Computed values

Q: What does r2SCAN+rVV10 give for CuAuO4Se (space group P-1)?
A: The theoretical least direct gap is 0.47 eV.